First-principles data

| Compound | System | Functional | Remark | Result |
|---|---|---|---|---|
| amorphous gallium zinc oxide with an atomic Ga:Zn ratio of 5:1 | Ga atom (bonded to 5 O; 3.93 Å from the defect) at an O vacancy (charge 0; the missing O was bonded to 3 Ga; nearest metals Ga at 1.5 Å, Ga at 1.7 Å, Ga at 2.4 Å, Ga at 3.1 Å and Ga at 3.4 Å) | HSE06 on r2SCAN geometries | such values missed their lab check; a learned potential made the glass | quadrupole coupling C_Q of ⁷¹Ga -28.7 MHz |
| initially clean W(110) with 10.6 H atoms added per nm² | recoil ejection of H from the surface, kick along the outward normal to the H atom, which has 3 H-W bonds to the surface and is outermost, 0.85 nm² cell at 0 K, one trajectory after a recoil of 3.454 eV | r2SCAN molecular dynamics | - | rise of the H (at 2.15 fs) 0.54 Å; rise of the H (at 4.65 fs) 1.06 Å; rise of the H (at 7.95 fs) 1.58 Å; rise of the H (at 12.65 fs) 2.06 Å; rise of the H (at 18.82 fs) 2.51 Å |
| bare InP(111)A-(2×2) | reaction Ga(CH3)3(g) → Ga(CH3)2* + CH3* (dissociative adsorption; Ga(CH3)2 goes to the P atom and CH3 to the In atom) at two bonded surface atoms (bare In and bare P), 1.80 nm² cell | r2SCAN+rVV10 | - | Ga-P distance at the transition state (a bond that the reaction forms) 2.39 Å; C-In distance at the transition state (a bond that the reaction forms) 2.30 Å; Ga-C distance at the transition state (a bond that the reaction breaks) 2.52 Å; lower bound on the transition state's imaginary frequency 71 cm-1 |
| O interstitial in low-density amorphous InGaZnO₄ (4.75 g/cm³) | mean over sites | HISS + transition-state theory with r2SCAN prefactors | a learned potential made the glass; not checked against measurements; it may sooner change its charge at most sites; a lower hop is often missed | log10 of the lowest-barrier hop's rate per second (charge 0, the O-O bond passes to another pair of O, at 100 °C) -12.7; log10 of the lowest-barrier hop's rate per second (charge 0, the O-O bond passes to another pair of O, at 250 °C) -5.3; log10 of the lowest-barrier hop's rate per second (charge 0, the O-O bond passes to another pair of O, at 400 °C) -1.2 |
| freestanding (111)-oriented HfO₂ thin film 5 cation layers thick, cut from the ferroelectric orthorhombic Pca2_1 phase | polar axis c, with 4 × (O replaced by 2 F) on each face per 45 Å² cell | r2SCAN on r2SCAN+rVV10 geometries | not checked against measurements | vacuum level at the polarization's positive face minus that at its negative face -0.51 eV |
| reaction Zr(C2H5)Cp2Cl* → Zr(C2H4)Cp2Cl* + H* on Al-terminated D023-ZrAl3(110) | - | r2SCAN+rVV10//rev-vdW-DF2 | this method puts whole depositions too far uphill | reaction energy (each species adsorbed separately) -0.11 eV |
| Cl-for-O substitution in amorphous Ga-Zn oxide with 1 Ga to every 1 Zn | at an O site originally bonded to Ga at 1.86 Å, Ga at 1.87 Å, Zn at 1.93 Å | HSE | a learned potential made the glass; not checked against measurements; one site in one model; the ion has left its site, so it's more like an interstitial near a neutral vacancy | transition level below conduction band (+1/-1) -0.29 eV |
| interstitially incorporated Pd in amorphous Mo₂C | relaxed from the largest voids, mean over sites | r²SCAN | a learned potential made the glass | Bader charge of Pd (at the easiest hop's saddle) -0.56 e; Bader volume of Pd (at the easiest hop's saddle) 16.4 Å³; magnetic moment of Pd (at the easiest hop's saddle) 0 μB; distance from Pd to its nearest atom (at the easiest hop's saddle) 2.16 Å |
| an In vacancy with added 2 H near the interface of amorphous HfO2 on amorphous In2O3 | 3.0 Å into the amorphous In2O3 from interface 1 | HSE | one site in one model | net spin moment (charge state +5) 0.00 μB |
| diamond (C) | substitutional Sr atom (Sr_C), charge +1, 3 unpaired electrons | PBEsol (partly with r2SCAN force constants) + T-matrix | not checked against measurements; leaves out scattering by the defect's spin or reorientation; from a small supercell, whose images affect the defect strongly | lowest resonant phonon-scattering frequency (sharp or broad, from the scattering phase shifts) 3.7 THz |
| SiH₃ adsorbate on a tetragonal MoSi₂(112) slab with Si termination and a pre-existing F adlayer of 16.9 atoms nm⁻² | 1.24 nm² cell | rev-vdW-DF2 | this method missed its lab check on clean surfaces; the surface itself rearranges; the layer rearranges into a higher form than its reference, and a lower one may exist; the layer has a lower arrangement that the search missed; may include a further rebuilding of the surface | formation energy (against SiH4(g) and H2(g)) 0.43 eV; change in adsorption energy from the clean surface (positive if weaker) 1.21 eV |
| hydroxylated (101) face of α-cristobalite SiO₂ with 4.9 OH nm⁻² present as single silanols | band of the symmetric C-H stretch of CH3 bonded to Si (3 modes per cell) at the reacting site before the step O-SiMe3* + ZnEt2 → O-ZnEt* + SiMe3Et (earlier: SiMe3(NMe2) binds at O-H and loses NMe2 as HNMe2), 1.6 nm² cell | r2SCAN+rVV10 | - | mean length of the stretching bonds 1.095 Å; Cartesian force constant between the bond's two atoms (along the bond) 30.0 eV/Å² |